Crystal  Space group  Theory  H adsorption energy (BEEF-vdW) [eV]  OH adsorption energy (BEEF-vdW) [eV]  ΔE_H* − ΔE_OH* (BEEF-vdW) [eV]
TiP2(110) surface  I4/mcm  BEEF-vdW, on RPBE's structures  -0.01  -0.59  0.58